First-principles data

## Bi₂GaSe₄ [R3̄m, no. 166], (0001) surface
optB88-vdW results
work function φ: 5.4 eV

## V2Rh5Ge [Pbam], (201) surface
DFT (r2SCAN) results
work function φ: 4.8 eV

## ZrNb₂ [I4/mmm, no. 139], (103) surface
DFT (r2SCAN) results
work function φ: 4.5 eV

## Nb3Cu2 [I4/mmm], (105) surface
DFT (PBEsol) results
work function φ: 4.5 eV

## HfMoGe [Pnma, no. 62], (101) surface
DFT (r2SCAN) results
work function φ: 3.8 eV

## MoSi2-type Ti₂Zn, (110) surface
DFT (r2SCAN) results
work function φ: 4.4 eV

## Fe₂CoSi [P4/nmm, no. 129], (111) surface
DFT (r2SCAN) results
work function φ: 4.3 eV

## Hf2Ti2N3 [C2/m], (101) surface
DFT (r2SCAN) results
work function φ: 2.8 eV

## BiCo₂O₆ [P3̄1m, no. 162], (112̄2) surface
DFT (r2SCAN) results
work function φ: 6.2 eV

## Sc2RuCu [P4/mmm], (103) surface
r2SCAN+rVV10 results
work function φ: 3.7 eV

## Ca₃Ga₃Si₂ [Cmcm, no. 63], (114) surface
DFT (r2SCAN) results
work function φ: 3.5 eV

## ZrPd₂Cu [I4/mmm, no. 139], (111) surface
DFT (r2SCAN) results
work function φ: 4.0 eV

## Y2PtSe [R-3m], (10-17) surface
r2SCAN+rVV10 results
work function φ: 3.8 eV

## Ca₂Pt₇GaP₃ [I4̄m2, no. 119], (116) surface
DFT (r2SCAN) results
work function φ: 4.4 eV

## HfGeSe [P4/nmm, no. 129], (001) surface
DFT (r2SCAN) results
work function φ: 4.7 eV

## Gd₂Sb [I4/mmm, no. 139], (110) surface
r2SCAN+rVV10 results
work function φ: 3.4 eV

## UMoC2 [Pnma], (112) surface
DFT (PBEsol) results
work function φ: 4.0 eV

## Zr4CuSi [P4/mcc], (101) surface
DFT (r2SCAN) results
work function φ: 3.4 eV

## Sc₄Ir₃Zn [I4/mmm, no. 139], (314) surface
DFT (r2SCAN) results
work function φ: 3.6 eV

## CrB-type VB [Cmcm, no. 63], (130) surface
r2SCAN+rVV10 results
work function φ: 4.8 eV

## Sc₂NiSi₃ [Pmmn, no. 59], (111) surface, NM calculation
DFT (r2SCAN) results
work function φ: 4.3 eV

## Sc5Cu2 [C2/c], (110) surface
DFT (r2SCAN) results
work function φ: 3.1 eV

## Zr₂Ge [I4/mcm, no. 140], (101) surface
DFT (LDA) results
work function φ: 3.7 eV

## Zr₂Se₃ [C2/m, no. 12], (001) surface
DFT (r2SCAN) results
work function φ: 3.4 eV